[r2SCAN+rVV10] Pb3Sn2SSe4 (I4/mmm): volume = 27.5 Å³/atom
[HSEsol] ScCoNiGe2 (I-4m2), (100) surface, 3.8 Å film: calculated band gap = 0.00 eV